First-principles data

ωB97M-V/C-PCM//B3LYP-D4 run on SiH2(SiH3)-SiH3 + HO2⁻ reaction in water (Si–Si bond oxidation, silicon cluster model), 1 M etchant, +2 explicit H2O, multi-step oxidation (remark: this method missed its lab check) finished: ΔG of the reactant complex vs. separated reactants (25 °C) = 27.7 kJ mol⁻¹, Gibbs free energy of the intermediate (bond intact) relative to the separated reactants at 25 °C = 16.4 kJ mol⁻¹, ΔG(25 °C) for separated reactants → TS2 (Si–Si and O–O cleavage with Si–O formation and H transfer) = 46.5 kJ mol⁻¹, Gibbs free energy of the product complex relative to the separated reactants at 25 °C = -499.6 kJ mol⁻¹
rev-vdW-DF2 with HSE06 band edges run on orthorhombic silicon carbodiimide nitride (space group Aea2, orthorhombic), B_i, atoms exchanged with reservoirs of the pure elements (remark: a lower state may be missing; not checked against measurements) finished: formation energy with the Fermi level at midgap = 2.03 eV, favored charge state for the Fermi level at the gap center = 1 e
r2SCAN+rVV10 run on anatase TiO2 co-doped with 1 Gd on Ti and 1 F on O sites per 16 formula units, lowest-energy config. found, stress = 0, SG Pm, ideal anatase axes a ≤ b (remark: not checked against measurements; functionals give different space groups) finished: lattice parameter a = 3.778 Å, unit-cell dimension b = 3.803 Å, c lattice parameter = 9.798 Å, cell volume divided by the number of formula units = 35.20 Å³, maximum deviation of the cell angles from 90° = 0.1 °
HSE06-D3(BJ)//r2SCAN+rVV10 run on Si(100)-(2×1):H (one H per dimer atom), reaction Si-H* + Ge(OEt)4 → Si-Ge(OEt)3* + EtOH (ligand exchange on a hydrogen-ended surface), slab area 1.18 nm² per cell (remark: crowded by its periodic images; its k-points omit Γ, so the gap may be too wide) finished: computed energy gap of the thin slab including surface states at the reaction's saddle point = 2.11 eV
HSE06 ΔSCF on r2SCAN geometries run on amorphous InZnO_x (In/Zn = 1/5), O atom (of a hydroxyl; neighbours Zn at 1.94 Å (which has 4 O), Zn at 1.97 Å (4 O), Zn at 2.40 Å (4 O); H at 1.014 Å; 1.01 Å from the defect) at interstitial H (charge +1; as a hydroxyl; nearest metals Zn at 2.3 Å, Zn at 2.4 Å, Zn at 2.5 Å, Zn at 2.6 Å and Zn at 3.1 Å) (remark: a learned potential made the glass; without the cell's charged background, about 0.2 eV higher per unit of positive charge) finished: O 1s binding energy relative to the average for oxygen in the defect-free film = 1.23 eV
rev-vdW-DF2 run on C54-TiSi2(111) surface step SiH2I2(a) → SiHI2(a) + H(a) (Si-terminated, 4.4 CH3CH(CH3)O/nm² preadsorbed), cell cross-section 1.36 nm^2 (remark: this method missed its lab check on clean surfaces' barriers; the layer has a lower arrangement that the search missed; the surface itself rearranges; counts from the reactant's rearranged layer; the top may be too high, as its layer is in a higher form than the reactant's; the search may have missed a lower arrangement of the layer) finished: saddle-point energy with respect to the gaseous reactant = 1.83 eV
HSE06 run on free-standing GaTe monolayer with an Al adatom (remark: the same atoms are lower as another defect; such sites, shapes and spins missed their lab check) finished: M_tot (spin only, q = +1) = 0.0 μB, nearest-neighbour Al–Te distance in charge state +1 = 3.10 Å, out-of-plane height of Al above the monolayer's outer atomic plane in the +1 charge state = 1.98 Å, Bader (QTAIM) charge of the Al atom, q = +1 = 0.68 e, M_tot (spin only, q = 0) = 1 μB, nearest-neighbour Al–Te distance in charge state 0 = 3.08 Å
LDA run on 4L GaS (AbbA/CaaC/AbbA/BccB), stacking listed bottom to top, anions in uppercase (remark: not checked against measurements) finished: E_VBM − E_vac (top side) = -5.826 eV, conduction band minimum relative to the top vacuum level = -4.225 eV
r2SCAN with a full core hole run on a-In–Ga–Zn–O with cation ratio In:Ga:Zn = 2:1:1, O atom (neighbours In at 2.05 Å (which has 4 O), In at 2.07 Å (5 O), In at 2.12 Å (5 O); 2.22 Å from the defect) at an O vacancy (charge +2; the missing O was bonded to 2 In and 2 Ga; nearest metals In at 2.2 Å, In at 2.5 Å, Ga at 2.5 Å, Ga at 2.6 Å and In at 3.0 Å) (remark: such values missed their lab check; a learned potential made the glass; includes a lasting rearrangement of the glass) finished: O K-edge XANES onset shift (same atom, with defect minus without) = 0.32 eV, shift in the center of gravity of the O K-edge absorption relative to the same atom without the defect = -0.07 eV
ωB97X-D3(BJ) run on gaseous CoCp(NMe3)⁺, quartet, cation of: (cyclopentadienyl)(trimethylamine)cobalt finished: ZPVE = 5.683 eV
HSE06 run on an N vacancy with added Cl near the interface of SiO2 on the polar faces of GaN, 1.3 Å into the GaN from interface 1, the Ga face, (0001), of GaN against SiO2 (remark: one site in one model; this method missed its lab check) finished: A_iso(69Ga) of the atom with the highest spin population, q = +1 = 5117.4 MHz
G0W0@ωB97X-D3(BJ)//ωB97X-D3(BJ) run on gaseous Fe(OH)2, name: dihydroxoiron (remark: not checked against measurements) finished: binding energy of occupied level 7, counted from the highest, with levels of like energy grouped = 12.1 eV, binding energy of occupied level 8, counted from the highest, with levels of like energy grouped = 12.6 eV, binding energy of occupied level 9, counted from the highest, with levels of like energy grouped = 13.0 eV, binding energy of occupied level 10, counted from the highest, with levels of like energy grouped = 13.9 eV, binding energy of occupied level 11, counted from the highest, with levels of like energy grouped = 14.2 eV, binding energy of occupied level 12, counted from the highest, with levels of like energy grouped = 15.8 eV
HSE06 (relaxed in HSE06) run on interstitial O in a non-crystalline In-Ga-Zn mixed oxide (In:Ga:Zn = 1:3:6 by moles of metal), site where the 0 charge state forms a peroxide anion, one O coordinated to three Zn at 1.92, 1.95 and 2.24 Å, the other to two Zn at 1.98 and 2.10 Å (remark: a learned potential made the glass; not checked against measurements, and a related check on crystals missed; the RPA puts such levels lower in energy; one site in one model; includes a lasting rearrangement of the glass) finished: (0/2−) thermodynamic transition level below the conduction band edge = 1.45 eV
r2SCAN run on amorphous GaZnO_x (Ga/Zn = 1/1), O atom (bonded to 2 Ga and 1 Zn; 2.24 Å from the defect) at interstitial H (charge -1; as H on metal; nearest metals Ga at 1.5 Å, Zn at 2.8 Å, Zn at 2.9 Å, Ga at 3.1 Å and Ga at 3.2 Å) (remark: not checked against measurements; a learned potential made the glass; usually not the lowest form at this charge; without the cell's charged background, about 0.2 eV higher per unit of positive charge; with the core hole its sign may differ) finished: O 1s binding energy shift in the initial-state approximation, relative to the O mean in the pristine film = -0.62 eV, initial-state chemical shift of the O 1s XPS binding energy from the same atom's defect-free value = -0.10 eV
r2SCAN run on amorphous In-Ga-Zn oxide (In:Ga:Zn = 2:3:1), In atom (with a share of the trapped electrons; neighbours O at 2.12, 2.18, 2.21 and 2.23 Å; nearest metal Ga at 2.61 Å; 1.56 Å from the defect) at an O vacancy with one H 4.2 Å away (charge -1; as H on metal; the missing O was bonded to 2 In and 2 Ga; the metals nearest to the vacant site are In at 1.6 Å, Zn at 1.8 Å, Ga at 1.9 Å, Ga at 3.1 Å and Ga at 3.6 Å) (remark: not checked against measurements; a learned potential made the glass; it may ionize in a larger cell; metals trap two of the electrons, and in HSE06 such forms are almost never as stable as charge +1; without the cell's charged background, about 0.2 eV higher per unit of positive charge; with the core hole its sign may differ) finished: In 1s binding energy shift in the initial-state approximation, relative to the In mean in the pristine film = -0.17 eV, initial-state chemical shift of the In 1s XPS binding energy from the same atom's defect-free value = -0.10 eV
transition-state theory with Eckart tunneling on ωB97M-V//ωB97X-D3(BJ) run on gas-phase abstraction Sc(acac)3 + CH3 → Sc(CH3C(O)CHC(CH2)O)(acac)2 + CH4, acac: acetylacetonate (remark: not checked against measurements) finished: log10 k_HPL at 100 °C (k in cm³/molecule/s) = -17.9, log10 k_HPL at 200 °C (k in cm³/molecule/s) = -17.1, log10 k_HPL at 300 °C (k in cm³/molecule/s) = -16.4, log10 k_HPL at 400 °C (k in cm³/molecule/s) = -15.9